DFT results

Fe3MnNiPt (Pmm2) / DFT-PBEsol (remark: doubtful) / volume 12 Å³/atom
CdLa2O6Pt (R-3), +1.2% axial strain in the [1-100] direction / PET-OMAD-S+D3(BJ) (machine-learned potential) / volume 13 Å³/atom
AuLaSe2 (Pc) / MACE-MPA-0+D3(BJ) (machine-learned potential) / volume 30 Å³/atom
Ge2HfN8Si3 (Cc) / DFT-r2SCAN / volume 12 Å³/atom